DFT results

β-LiGaO2; r2SCAN; highest LO frequency of the IR-active modes: 777 cm-1
GaAlS3 (Cc); r2SCAN; highest LO frequency of the IR-active modes: 535 cm-1
YCuSeS (P3m1, #156); r2SCAN; highest LO frequency of the IR-active modes: 345 cm-1
KGaP4O12 (C2/m, #12); r2SCAN; highest LO frequency of the IR-active modes: 1333 cm-1
TiIrZnAl (F-43m, #216); r2SCAN; highest LO frequency of the IR-active modes: 303 cm-1
ErSeI (Pmmn); r2SCAN and r2SCAN+rVV10; highest LO frequency of the IR-active modes: 228 cm-1
CsTmZnTe3 (Cmcm, #63); r2SCAN and r2SCAN+rVV10; highest LO frequency of the IR-active modes: 200 cm-1
MnBPO (Pmc21, #26); r2SCAN+U and HSE06; highest LO frequency of the IR-active modes: 1043 cm-1
CaSnVO5 (C2/c, #15); r2SCAN+U and HSE06 (remark: has imaginary modes); highest LO frequency of the IR-active modes: 854 cm-1
BaNb2O3(PO4)2 (R-3c, #167); r2SCAN; highest LO frequency of the IR-active modes: 1191 cm-1
Cu3VTeS3 (R3m, #160); r2SCAN; highest LO frequency of the IR-active modes: 451 cm-1
PtS2 (P63mc, #186); r2SCAN and r2SCAN+rVV10; highest LO frequency of the IR-active modes: 346 cm-1
CuMgZnF6 (P42nm); r2SCAN and HSE06; highest LO frequency of the IR-active modes: 587 cm-1
InGa3Se4 (P63mc, #186); r2SCAN and r2SCAN+rVV10; highest LO frequency of the IR-active modes: 303 cm-1
willemite-type Zn2GeO4; r2SCAN; highest LO frequency of the IR-active modes: 814 cm-1
beta-SiC; r2SCAN; highest LO frequency of the IR-active modes: 979 cm-1 [experiment: zone-centre LO phonon 120.5 meV (β, 300 K)]
BaSc2F8 (C2/m); r2SCAN; highest LO frequency of the IR-active modes: 546 cm-1
Na2Mn(SO4)2 (C2/c, #15); r2SCAN+U and HSE06; highest LO frequency of the IR-active modes: 1221 cm-1
BaCaTi2N4 (P4mm, #99); r2SCAN; highest LO frequency of the IR-active modes: 862 cm-1
Sr3MoO6 (P21/c, #14); r2SCAN; highest LO frequency of the IR-active modes: 707 cm-1
GeAsP (C2); r2SCAN and r2SCAN+rVV10; highest LO frequency of the IR-active modes: 384 cm-1
CdZn3O4 (Pmn21, #31); r2SCAN; highest LO frequency of the IR-active modes: 553 cm-1
Li2C2 (Immm, #71); r2SCAN; highest LO frequency of the IR-active modes: 542 cm-1
NaSrAs (P-62m, #189); r2SCAN and r2SCAN+rVV10; highest LO frequency of the IR-active modes: 221 cm-1